We ran N12 on NbIrCo2 intermetallic [P4/mmm] (+0.8% biaxial strain parallel to (110)) and found that its cell volume per atom is 12.9 Å³/atom.
We ran DFT (r2SCAN) on zinc iridium selenide (ZnIr2Se4) [Fd-3m] and found that its cell volume per atom is 20.7 Å³/atom.
When MgScNS [P4/mmm] is calculated with DFT (r2SCAN), the a-axis lattice constant is 3.351 Å, the unit-cell parameter c is 5.108 Å, the density ρ is 3.338 g/cm3, the avg. NN distance rNN is 2.370 Å and the average bond length from S to its 6 closest atoms is 2.431 Å.
When ordered In0.75Ga0.25As [Pmm2] is calculated with PET-MAD-S 1.6 (machine-learned potential), the cell volume per atom is 27.0 Å³/atom.
We ran AM05 on SrZnHgAl2 intermetallic [Cmcm] and found that its enthalpy of formation is -0.30 eV per atom.
We ran DFT (LDA) on yttrium scandium aluminum nitride (Y2ScAlN4) [Pmmm] and found that its enthalpy of formation is -1.99 eV per atom.
When ZnAlBO4 [I-4] is calculated with DFT (r2SCAN), the a-axis lattice constant is 4.498 Å, the unit-cell parameter c is 6.993 Å, the density ρ is 3.925 g/cm3, the avg. NN distance rNN is 1.589 Å, the shortest bond length from Al to its first coordination sphere is 1.768 Å and the longest Al–neighbour distance in the first coordination sphere is 1.768 Å.
We ran DFT (r2SCAN) on wurtzite BP [P63mc] and found that its maximum zone-centre phonon frequency ω_max of the modelled cell is 815.4 cm⁻¹.
We ran SCAN on ordered Ga0.8Al0.2Sb [Imm2] and found that its calculated Eg is 0.29 eV. Experiment gives Ga0.8Al0.2Sb (alloy, F-43m) a band gap of 0.94 eV (300 K, cast ingot, p-type 8.6e17 to 2.8e18 cm-3, optical).
When MnCo intermetallic [Pmma] (-0.5% biaxial strain parallel to (001)) is calculated with MEAM (force field), the lowest optical phonon frequency at Γ (imaginary shown as negative) is 125.0 cm⁻¹.
We ran HSEsol on NbW intermetallic [Fd-3m] and found that its calculated Eg is 0.00 eV.
When Y3Ru2In intermetallic [P4/mmm] ((110) plane strained biaxially by +2%, remaining dimensions unchanged) is calculated with WC, the density of states within about 0.2 eV of the Fermi energy is 0.563 states/eV per atom.
When zinc aluminum tin oxide (ZnAl2SnO6) [R3] is calculated with MACE-MPA-0 (machine-learned potential) (remark: without LO-TO splitting), the maximum zone-center phonon frequency (no LO-TO splitting) is 663 cm⁻¹.
We ran DFT (LDA) on Sr2Zn4AlInSi2 [C2] (remark: doubtful: it includes the strain energy of another functional's geometry) and found that its enthalpy of formation is -0.34 eV per atom.
We ran SevenNet-l3i5 (machine-learned potential) on CaLuNO [Pmma] and found that its cell volume per atom is 16.2 Å³/atom.
When yttrium nickel boride (YNiB2) [Amm2] (pressurized to 6 GPa) is calculated with hybrid DFT (HSE06), the cell volume per atom is 13.0 Å³/atom.
We ran MGGAC on Ba2TiS2Te2 [I4/mmm] and found that its density of states within about 0.2 eV of the Fermi energy is 0.099 states/eV per atom.
We ran hybrid DFT (HSE06) on ZrRhCoAl intermetallic [F-43m] (remark: not the ground state) and found that its C44 is 94.30 GPa, its maximum spin magnetic moment on a single atom is 1.597 μB, its ν (Hill average) is 0.290, its isotropic aggregate VP is 5.941 km/s, its transverse sound velocity vt of the polycrystalline aggregate is 3.232 km/s and its Debye temperature from elastic wave velocities is 434.6 K.
We ran r²SCAN+D3(BJ) on TiSnS4 [P-3m1] (+2.25% biaxial strain in the (0001) plane, other dimensions held) and found that its energy relative to the unstrained structure is 10.99 meV per atom and its mean in-plane normal stress in the tension-positive convention is 3.659 GPa.
We ran DD-RSH-CAM on strontium hafnium telluride (Sr2HfTe4) [Pbam] and found that its calculated direct gap Eg,dir is 1.197 eV.
We ran HLE16 on ZnCdSi2As4 [I-4] and found that its conduction-band effective mass is 0.09 m₀.
When Rb3WO3F3 [R3] (shear strain of +4.5% between the [1-100] and [11-20] directions) is calculated with DFT-PBEsol, the ε(0) is 8.4.
When SbAuNiSn [P3m1] is calculated with MACE-MPA-0 (machine-learned potential), the Hill shear modulus is 31.25 GPa, the Hill-averaged Young's modulus is 83.82 GPa, the C11 is 127.2 GPa, the C12 is 75.25 GPa, the C13 is 58.06 GPa and the C33 is 153.8 GPa.
We ran DFT (r2SCAN) on Zr6In3CAs2 [Cm] and found that its density ρ is 6.838 g/cm3, its avg. NN distance rNN is 2.571 Å, its a-axis lattice constant is 6.238 Å, its lattice parameter b is 10.82 Å, its unit-cell parameter c is 7.869 Å and its angle β between the conventional lattice vectors a and c is 105.5 deg.
When Au2ZnSiSe4 [I-4] is calculated with HLE16 (remark: doubtful), the direction-averaged hole mass mh (harmonic mean) is 0.427 m₀.
When Cs2TeS2 [Cmc21] is calculated with DFT (r2SCAN), the cell volume per atom is 37.3 Å³/atom.
When cesium rubidium lanthanum oxide (CsRbLa2O4) [P-6m2] (+3% biaxial strain parallel to (0001)) is calculated with SevenNet-0 (machine-learned potential), the cell volume per atom is 21.7 Å³/atom.
We ran PET-OMat-S (machine-learned potential) on MnInAl [Pmmm] and found that its Hill shear modulus is 51.27 GPa, its Hill-averaged Young's modulus is 131.0 GPa, its ν (Hill average) is 0.278, its isotropic aggregate VP is 5.315 km/s, its transverse sound velocity vt of the polycrystalline aggregate is 2.950 km/s and its Debye temperature from elastic wave velocities is 370.0 K.
When VRuIrGa intermetallic [F-43m] (pressurized to 1.5 GPa) is calculated with hybrid DFT (HSE06), the density of states within about 0.2 eV of the Fermi energy is 0.512 states/eV per atom, the spin polarization ratio near the Fermi energy is 96.00 % and the maximum spin magnetic moment on a single atom is 1.199 μB.
When Ca4ZnAl [P4/mmm] is calculated with PET-OMat-S (machine-learned potential), the lowest optical phonon frequency at Γ (imaginary shown as negative) is 59.77 cm⁻¹.
When RuCu intermetallic [Pmma] is calculated with hybrid DFT (HSE06), the Hill shear modulus is 74.98 GPa, the Hill-averaged Young's modulus is 200.4 GPa, the ν (Hill average) is 0.337, the isotropic aggregate VP is 5.345 km/s, the transverse sound velocity vt of the polycrystalline aggregate is 2.653 km/s and the Debye temperature from elastic wave velocities is 378.7 K.
We ran MACE-MPA-0 (machine-learned potential) on vanadium gallium fluoride (VGa2F4) [I4/mmm] and found that its bulk modulus B0 is 47 GPa.